First-principles data

Calculations on magnesium telluride in Fm-3m (element: Te) with PBEsol, harmonic yield a one-dimensional root mean square displacement of tellurium atoms at 298 K (PBEsol) of 0.109 Å.